Calculated properties

Ca2SCl2 (P-3m1) by HSE06+D3(BJ) → calculated minimum direct band gap 5.383 eV, directionally averaged hole effective mass (harmonic mean) 0.941 m0
GeCl3 (R-3), at the lattice parameters of SiCl3 by LDA → calculated minimum direct band gap 3.335 eV